Simulation summary

Within HSE06, TiIn2Br2I4 [C2/m, #12] (lattice fixed to that of In2ZrBr2I4) is found to have a calculated band gap of 1.65 eV.

Within TASK, BeSnPAs [I212121] is found to have a calculated band gap of 1.10 eV.